formula; space group; system; method; remark; result
Cu transport along the Σ11 (113)/[1-10] symmetric tilt grain boundary in face-centred cubic Al; -; -; PBEsol; the same calculation in r2SCAN missed its lab check; "Em of the substitutional Cu–Al vacancy pair along [1-10] 0.36 eV; Em of the substitutional Cu–Al vacancy pair along [33-2] 0.61 eV; Em^[1-10] (Cu interstitial/interstitialcy) 1.15 eV; Em^[33-2] (Cu interstitial/interstitialcy) 1.33 eV"
Ga-Zn-O in the amorphous phase (Ga:Zn at. ratio 1:2); -; "O atom (bonded to 1 Ga and 2 Zn; 2.88 Å from the defect) at an O vacancy with one H 2.1 Å away (charge +1; as H on metal; the missing O was bonded to 3 Ga; the metals nearest to the vacant site are Ga at 1.9 Å, Ga at 2.2 Å, Ga at 2.4 Å, Zn at 2.6 Å and Zn at 2.7 Å)"; HSE06 on r2SCAN geometries; "such values missed their lab check; a learned potential made the glass"; ¹⁷O C_Q 4.87 MHz
F-terminated amorphous Al2O3 (7.2 F nm⁻²); -; F atom (bonded to Al of the surface) of reacted CF2 (split into CF (on Al and O) and F (on Al)), coverage 0.90 per nm²; r2SCAN ΔSCF on r2SCAN+rVV10 geometries; "its lab check passed, but had no case like this; one small patch, and a learned potential made the glass; the surface is metastable, as it has a lower form; other products may be lower"; F 1s core ionization energy (relative to the vacuum level of the surface with no adsorbate, calibrated using one experimental peak) 691.56 eV
H/Si(111) at a coverage of one H on every top-layer Si atom; -; etch step (*Si)3SiH + Br(g) → (*Si)3Si• + HBr(g) (Br• taking H), 1.15 nm² cell; HSE06-D3(BJ)//r2SCAN+rVV10; "this method missed its lab check on barriers; a barrierless path may exist; semilocal DFT tends to lower or remove radicals' barriers; the saddle may be that of another motion"; forward barrier from the starting geometry of the path 0.00 eV
the aqueous equilibrium [Sc(HSO4)(H2O)6]²⁺ ⇌ [Sc(SO4)(H2O)5]⁺ + H2O + H⁺; -; ligand, in any protonation state: sulfate; ωB97M-V/SMD//B3LYP-D4 with 12 explicit outer waters; "this method missed its lab check; the method's mean absolute error on like measurements is 1.6 log units"; "acidity constant pK_a at 25 °C -4.1; ΔrG° at 25 °C -23.3 kJ/mol"
Cu (copper); Fm-3m, #225; vacancy-trapped bromine, vacancies in equilibrium, under 1 bar of Br2, if no compound forms; PBEsol on rescaled r2SCAN geometries; not checked against measurements; "log₁₀ ceq (dissolved Br atoms per host atom, T = 100 °C) -31.1; log₁₀ ceq (dissolved Br atoms per host atom, T = 400 °C) -19.0; log₁₀ ceq (dissolved Br atoms per host atom, T = 800 °C) -13.4"
interstitial F hopping along the Σ3 (111)[1-10] symmetric tilt grain boundary in RhAl with the CsCl structure; -; -; RPBE; not checked against measurements; "migration energy barrier in the [1-10] direction 0.95 eV; migration energy barrier in the [11-2] direction 0.95 eV; lowest-direction migration energy relative to bulk 0.41 eV; migration barrier in the easiest direction minus the bulk's, plus the segregation energy -1.45 eV"
V_Al near the SiO2/Al0.25Ga0.75N interface on the polar faces of Al0.25Ga0.75N; -; 5.8 Å into the Al0.25Ga0.75N from interface 1, the metal face, (0001), of Al0.25Ga0.75N against SiO2, at a site bonded to 4 N, Fermi level at the VBM of Al0.25Ga0.75N, against fcc Al; HSE06; "one site in one model; a hybrid's energy for a metal is a doubtful reference; not checked against measurements"; "E_form(q = 0) 9.70 eV; E_form(q = -1) 11.23 eV"
polar orthorhombic (Pca21) HfO2 with Ba on 6.25% of the cation sites and compensating vacancies on 3.12% of the O sites; -; (111) film at 0% biaxial strain, one quasi-random Hf30Ba2O62 cell, uniform polarization reversal with oxygen crossing the cation planes, through Pbcm; r²SCAN; "the same calculation in r2SCAN+rVV10 missed its lab check; real films switch at far lower fields"; "Ec,int from the path's maximum slope, forward direction 20.5 MV/cm; intrinsic coercive field for backward switching, from the steepest slope of the energy path 17.7 MV/cm"
a parallel bilayer of GaSe-type AlSe on GaSe in AbbA CaaC stacking; -; sites lettered from the bottom, anions in capitals, strained to a common lattice; optB86b-vdW; "not checked against measurements; sensitive to the choice of valence shells"; "ΔE vs. AbbA BccB stacking -0.49 meV per unit cell; interlayer distance between facing atomic planes 3.245 angstrom"
Co_n (n = 3) on an α-cristobalite SiO2(101) slab carrying 4.9 surface NH2 groups/nm²; -; lowest form found, unreacted with the surface; r2SCAN+rVV10; "this method missed its lab check; may include a change of the surface itself; rests on an intact structure that is metastable against reacting with the surface; the surface is metastable, as it has a lower form; the flat form isn't level"; ΔE for detaching one adatom to infinite separation on the surface 1.08 eV
reaction of H3PO4 with SiF3–OGe(OH)3 (model compound for oxidized SiGe) that cleaves the Si–O linkage in aqueous solution; -; 3 further explicit waters, etchant at 1 mol/L, an alternative to the lowest path found, associative path; r2SCAN-D4/SMD//B3LYP-D4; this method missed its lab check; Gibbs free energy of activation ΔG‡ at 25 °C for the greatest climb from the reactants or any previously reached minimum 52.2 kJ/mol
interstitial H in amorphous In-Si-Zn oxide (In:Si:Zn = 3:1:2); -; mean over samples; r2SCAN + transition-state theory; "a learned potential made the glass; the activation energy is too high, to judge by measurements on In-Ga-Zn oxides"; activation energy Ea for diffusion of the defect with charge +1 between 100 and 400 °C 1.17 eV
tetragonal strontium titanate; -; osmium substituting for titanium (Os_{Ti}), charge 0, spin 1, about C1 symmetry, nucleus: Os with 6 O at 1.93 to 2.00 Å, part of the defect and with the most spin; PBEsol on HSE06 geometries; "transition-metal guests' couplings missed their lab check; much of the isotropic part may be the PAW potential's error; the PAW potential made test molecules' isotropic parts too large; some of the distortion may be the host's own; the orbital term is left out, and may be large; the isotropic part lacks core polarization"; ¹⁸⁹Os HFC constant a_iso -197 MHz
SiMe3(NMe2) adsorbed on bare WC(0001), ending in W; -; coverage 1.14 per nm², intact; r2SCAN+rVV10; at best metastable, as a reacted form is lower in r2SCAN+rVV10; "adsorption-induced deformation energy of the surface 0.11 eV; E_def(adsorbate) 0.40 eV; adsorbate-surface interaction energy E_int at the adsorbed geometry -1.81 eV; change in nonlocal dispersion energy on adsorption -0.77 eV"
bare anatase TiO2(101) slab; -; ordered monolayer of the carboxylic acid C13H23F3O2 (R-COOH → RCOO* + H*, R = 12,12,12-trifluorododecyl, H* on a surface anion), 3.88 molecules per nm², 3 per cell; r2SCAN+rVV10 on rev-vdW-DF2 geometries; "this kind of calculation missed its lab check; such changes were mostly too negative; protons moved, so the layer isn't quite the equation's product"; work function shift ΔΦ on coating (vacuum-level step, excluding band bending) -0.28 eV